PBEsol ΔSCF on r2SCAN+rVV10 geometries predicts that a surface Al atom (bonded to 6 Al, and to N of the adsorbate; 0.6 Å above the adsorbate-free surface's top heavy atom; one of 2 alike) beside intact adsorbed Zr(NMe2)4 on bare Al(111) (coverage 0.91 per nm²) (remark: its lab check passed, but had no case like this) has an Al 2p3/2 binding energy (referenced to the Fermi level, calibrated to one measured line) of 72.94 eV and an Al 2p3/2 relative binding energy (substrate line set to zero) of 0.30 eV. RPBE ΔSCF on r2SCAN+rVV10 geometries gives a surface Al atom (bonded to 6 Ni and 2 Al, and to N of the adsorbate; 0.2 Å above the adsorbate-free surface's top heavy atom) beside intact adsorbed EtNH2 on bare NiAl(110) (coverage 1.08 per nm²) (remark: its lab check passed, but had no case like this; its calibration, in a metal, may not carry over) an Al 2p3/2 binding energy (referenced to the Fermi level, calibrated to one measured line) of 72.79 eV. HSE06 ΔSCF on r2SCAN+rVV10 geometries gives an Al atom (in CH6AlN2; bonded to N and C, and to 2 O of the surface) of the adsorbed product of the step O-AlMe2* + N2H4 → O-AlMe(NHNH2)* + CH4 (earlier: AlMe3 monomer binds at O-H and loses Me as CH4) on (101) face of alpha-cristobalite SiO₂ carrying 4.9 hydroxyls per square nanometre as single silanols (adsorbed at a surface density of 0.61 × 10¹⁴ per cm²) (remark: its lab check passed, but had no case like this; its calibration, in a metal, may not carry over; the product may have lower forms) an Al 2p3/2 binding energy (referenced to the vacuum level of the adsorbate-free surface, calibrated to one measured line) of 79.57 eV. PBEsol ΔSCF on r2SCAN+rVV10 geometries gives a surface Al atom (bonded to 3 N, and to N of the adsorbate; 0.1 Å above the adsorbate-free surface's top heavy atom; Al-N 1.87 to 1.89 Å, Al-adsorbate N 1.87 Å; one of 2 alike) beside reacted Sn(NMe2)4 (split into C4H12N2Sn (on Al and N), C2H6N (on Al and N) and C2H6N (on Al)) on bare AlN(10-10) (coverage 0.59 per nm²) (remark: its lab check passed, but had no case like this; its calibration, in a metal, may not carry over; other products may be lower) an Al 2p3/2 binding energy (referenced to the vacuum level of the adsorbate-free surface, calibrated to one measured line) of 77.66 eV. r2SCAN ΔSCF on r2SCAN+rVV10 geometries gives a surface Al atom (bonded to 5 O; 0.7 Å below the adsorbate-free surface's top heavy atom) beside intact adsorbed SnCl4 on pristine (0001) facet of α-phase Al₂O₃ (adsorbed at a surface density of 0.73 × 10¹⁴ per cm²) (remark: its lab check passed, but had no case like this; partly dissociated, with a bond stretched by over 18%; its calibration, in a metal, may not carry over; at best metastable, as a reacted form is lower) an Al 2p3/2 binding energy (referenced to the vacuum level of the adsorbate-free surface, calibrated to one measured line) of 78.51 eV.